First-principles data

Within DFT (r2SCAN), LiNbO3-type MgTiO3 (temperature: 600) is found to have a four-phonon scattering rate of heat-carrying phonons normalized to their total rate at 600 K (Boltzmann equation, r2SCAN functional) of 9 % and a phonon mean-free-path at a normalised accumulated thermal conductivity of 0.5 at 600 K (Peierls–Boltzmann equation, r²SCAN) of 12.3 nm.